Crystal, Space group, Theory, Remark, ΔE_mix vs. P-31m Mn2SnF6 and P-31m Fe2SnF6 [meV per atom]
Mn3FeSn2F12, No. 5, r2SCAN meta-GGA, doubtful: the cell and its end members may not have kept one structure, -2.220
MnFeSnF6, No. 5, r2SCAN meta-GGA, doubtful: the cell and its end members may not have kept one structure, -5.388